r2SCAN meta-GGA gives an Ag interstitial defect in monoclinic boron carbide (B₄C) in Cm, monoclinic a distance from the Ag atom to its nearest neighbour, B (charge -1) of 2.01 Å.
TASK predicts that interstitial O near the interface of Al2O3 on 4H-SiC(0001) (0.4 Å into the amorphous Al2O3 from interface 2, the C face, (000-1), of 4H-SiC against Al2O3, bonded to 1 C + 2 Si at charge +2, bonded to 1 Al + 1 C at charge -2) (remark: one site in one model; includes a wider rearrangement of the stack; involves a charge that breaks a bond of the interface's own; not converged with the cell's size; the same calculation in HSE06 missed its lab check) has a transition level above valence band of 4H-SiC (0/-2) of 0.54 eV.
RPBE on rescaled r²SCAN geometries gives a self-supporting film (orientation (101), thickness 0.66 nm) of tetragonal Al₃Ru₂ in I4/mmm, tetragonal (11 atomic layers, both faces Al-terminated and cut 0.58 Å above the next Al layer, 300 K, current along [010]) (remark: not checked against measurements) a ballistic conductance per width of 4.51 G₀/nm, a ballistic conductance per cross-sectional area of 0.522 ×10¹⁵ S/m², a ratio to the bulk's ballistic conductance per area of 1.09 and a ratio to the bulk's conductivity (at the same constant relaxation time) of 0.730.
r²SCAN on HSE06 geometries predicts that a Cu interstitial defect adjacent to substitutional La on the Al site in alpha-aluminum oxide in R3̄c, rhombohedral (charge +3, spin 1, about C1 symmetry, nucleus: Al with 6 O at 1.80 to 1.98 Å and 1 Cu at 2.27 Å, 2.27 Å from the atom with the most spin) has a quadrupole coupling eQVzz/h of ²⁷Al of -1.08 MHz and a net spin on the atom (in its Voronoi cell) of -0.005 electrons.
LAK on r²SCAN+rVV10 geometries gives sulfur-doped 2H-MoTe₂ (P63/mmc) at a doping level of 2.6×10²⁰ atoms/cm³ (1% Te-site substitution) (bulk layered crystal, periodic array of neutral dopants, at the undoped r2SCAN+rVV10 lattice, no spin-orbit coupling) (remark: not checked against measurements) a number of free carriers per dopant in the host's bands of 0.00.
r²SCAN + T-matrix and Boltzmann transport gives Gd on Ga's site in β-Ga2O3 in C2/m (octahedral Ga site, neutral, 1e20 defects/cm³, averaged over directions) (remark: this method missed its lab check) a lattice thermal conductivity at 300 K (free paths limited by boundaries to 20 nm) of 5.21 W/(m K), a lattice thermal conductivity at 300 K (free paths limited by boundaries to 100 nm) of 7.66 W/(m K) and a lattice thermal conductivity at 300 K (free paths limited by boundaries to 1000 nm) of 10.9 W/(m K).
DFT (PBEsol) gives a single Ti adatom on Ir(110) an energy change on exchange with a surface atom of -0.045 eV.
RPBE//rev-vdW-DF2 gives atomic Ru adsorbed on Ru(10-15) precovered with 13.3 O per nm² (1.35 nm² cell) (remark: the same calculation in rev-vdW-DF2 missed its lab check on clean surfaces; the layer rearranges into a higher form than its reference, and a lower one may exist; the search may have missed a lower arrangement of the layer) a formation energy (against Ru(s)) of 0.66 eV and a change in adsorption energy from the clean surface (positive if weaker) of 0.30 eV.
ωB97M-V/SMD//B3LYP-D4 gives the wet-etch step in which aqueous F⁻ breaks the Si-O bond of the SiO₂ cluster model Si(OSiH₃)₂F-OSiH₃ (3 further explicit waters, etchant at 1 mol/L, associative path) (remark: this method missed its lab check) a Gibbs energy of the intermediate relative to the separated reactants (adduct, 25 °C) of 2.3 kJ/mol.
DD-PBE0 on HSE06 geometries gives a P-vacancy complex in diamond-cubic germanium in Fd3̄m, cubic (at the measured lattice, charge 0, spin 1/2, about Cs symmetry) (remark: probably depends on the cell's size; sensitive to the k-mesh) a net spin on all the Ge atoms of 0.99 electrons and a net spin on all the P atoms of 0.01 electrons.
PBEsol ΔSCF on HSE06 geometries predicts that a Si atom (bonded to 1 H at 1.49 Å, 2 Si at 2.35 Å and 1 Ge at 2.40 Å; bonded to the added H; 1.5 Å into the Si0.75Ge0.25 from the Si0.75Ge0.25/SiO2 interface at the channel's upper face) at a Si vacancy with added H (charge -1; 2.6 Å into the Si0.75Ge0.25 from the Si0.75Ge0.25/SiO2 interface at the channel's upper face) in a stack of HfO₂/SiO₂ on (001) Si₀.₇₅Ge₀.₂₅ coherently strained to silicon (remark: atoms' shifts narrowly missed their lab check; one small model of the interface; the alloy is an ordered stand-in; the frozen core made Si's shifts 12% too large in test molecules) has a core-level Si 2p binding-energy shift (relative to the mean line inside the Si0.75Ge0.25 without the defect) of -0.35 eV, an initial-state part of the Si 2p shift (relative to the mean line inside the Si0.75Ge0.25 without the defect) of -0.61 eV and a final-state (screening) part of the Si 2p shift (relative to the mean line inside the Si0.75Ge0.25 without the defect) of 0.26 eV.
binary-encounter-Bethe (BEB) theory on G0W0 levels//ωB97X-D3(BJ) gives gaseous ReO2Me (name: methyldioxorhenium) (remark: not checked against measurements) a total electron-impact ionization cross section at 10 eV of 0.149 Å², a total electron-impact ionization cross section at 12 eV of 0.471 Å², a total electron-impact ionization cross section at 15 eV of 1.48 Å², a total electron-impact ionization cross section at 20 eV of 3.91 Å², a total electron-impact ionization cross section at 30 eV of 7.34 Å² and a total electron-impact ionization cross section at 50 eV of 10.3 Å².